Formula; Symmetry; Case; Method; Remark; Result
BaSeS2; P-42_1m, #113; -; DFT (PBE); -; magnetization M 0.0 Bohr magnetons per atom
Mn3CAs; P-4m2, #115; -; r2SCAN meta-GGA; -; magnetization M 0.0 Bohr magnetons per atom
LaFeSi; P4/nmm, #129; double counting: fixed, kelvin: 600; PBEsol+DMFT at 600 K with a fixed double counting, paramagnetic; -; "DMFT spectral gap in the paramagnetic state 0.0 eV; ratio of the DMFT effective mass to the band mass 1.5; Sommerfeld coefficient γ per formula unit from DMFT 11.7 mJ/(mol K²); largest persistent on-site moment along one axis in the paramagnetic DMFT solution 0.7 μ_B; largest single-axis instantaneous local moment from dynamical mean-field theory 1.90 μ_B"
Ti4GeSiC2; P-6m2, #187; -; r2SCAN meta-GGA; -; average volume per atom 13 Å3/atom
AgBiF4; P4/mmm, #123; -; r2SCAN meta-GGA; -; K_0 81 GPa
Be2NCl; I-42d; -; r2SCAN meta-GGA; -; ΔH_f -1.2 eV/atom
Na4AgVCl8; Cmmm, #65; -; r²SCAN+rVV10; the magnetic order is undecided; magnetization M 0.0 Bohr magnetons per atom
LiCoSeCl; I212121; -; r2SCAN meta-GGA; -; theoretical E_g 1.2 eV
LiCo(SO4)2; C2/m, #12; -; PBE+U; -; ρ_calc 2.97 g/cm³
Sr2LuTaO6; P2_1/c, #14; -; G0W0 from r²SCAN (with r²SCAN's spin-orbit coupling added); -; "theoretical minimum direct band gap (G0W0+SOC) 5.81 eV; theoretical energy of the minimum direct gap above E_g in G₀W₀ with SO coupling 0.03 eV"
Ni5Te2O12; R3, #146; -; r²SCAN+U; -; "largest atomic magnetic moment 1.70 μ_B; spontaneous magnetization 0.00 T; energy change from FM to the most stable non-FM ordering -2 meV per magnetic atom"
Sr2CoO2Br2; I4/mmm, #139; -; r²SCAN+U+rVV10; -; average volume per atom 19 Å3/atom
NaScSiO4; R-3, #148; -; r2SCAN meta-GGA; -; ΔH_f -3.0 eV/atom
NbS2IBr; P-1, #2; -; r²SCAN+rVV10; -; magnetization M 0.0 Bohr magnetons per atom
Ca3BeON2; P4/mmm, #123; -; r2SCAN meta-GGA; -; magnetization M 0.0 Bohr magnetons per atom
LiFe2NbO6; Fdd2, #43; -; r²SCAN+U; -; "largest atomic magnetic moment 3.94 μ_B; spontaneous magnetization 0.00 T; energy change from FM to the most stable non-FM ordering -7 meV per magnetic atom"
ThHfPt2; Pnma, #62; nonmagnetic calculation; r2SCAN meta-GGA; -; average volume per atom 21 Å3/atom
IrCuGe; Fdd2, #43; -; r2SCAN meta-GGA; -; ΔH_f -0.1 eV/atom
monoclinic BaBiO3; C2/m, #12; -; HSE06 hybrid DFT; -; theoretical E_g 0.9 eV
La5CuCd4; P4/mmm, #123; -; r2SCAN meta-GGA; -; magnetization M 0.1 Bohr magnetons per atom
Rb2NbF6; P-3m1, #164; -; r2SCAN meta-GGA; -; ΔH_f -3.3 eV/atom
Sr2Nb3O9; P4/mmm, #123; -; r2SCAN meta-GGA; -; average volume per atom 14 Å3/atom
SrCaSn; F-43m; -; r²SCAN with spin-orbit coupling; -; "r2SCAN overall share of conduction-band-edge spins along a single axis 33 %; valence-band-edge valley splitting calculated with r²SCAN 0.000 meV"
ErAsTe; Pnma; -; HSE06 hybrid DFT; 4f levels left out; theoretical smallest direct gap 0.58 eV
NaNb(BO3)2; R-3, #148; -; r2SCAN meta-GGA; -; ΔH_f -2.6 eV/atom
Sc2BC2; I4/mmm, #139; -; r²SCAN+rVV10; -; K_0 150 GPa
BaAlGe; I4_1md, #109; -; r2SCAN meta-GGA; -; magnetization M 0.0 Bohr magnetons per atom
RaPoF6; R-3m, #166; -; r2SCAN meta-GGA; -; magnetization M 0.0 Bohr magnetons per atom
W2Mo3S10; Cm; -; r²SCAN+rVV10; -; "ρ_calc 5.98 g/cm³; signed distance to the hull of all other phases (positive above) -2 meV per atom; cohesive energy of the solid 5.33 eV/atom"
K3Au2; Pnma, #62; -; DFT (PBE); -; "ρ_calc 4.28 g/cm³; signed distance to the hull of all other phases (positive above) 7 meV per atom; cohesive energy of the solid 1.98 eV/atom; density of states at the Fermi level 0.56 per eV per atom"
Ru2Rh4Pt3B; C2/m, #12; -; r2SCAN meta-GGA; -; magnetization M 0.0 Bohr magnetons per atom
Ba3OsON4; P6_3mc, #186; -; r2SCAN meta-GGA; -; ΔH_f -1.1 eV/atom